First-principles data

DFT-r2SCAN predicts that ErZn2 (Imma) has a D(E_F) of 0.48 per eV per atom.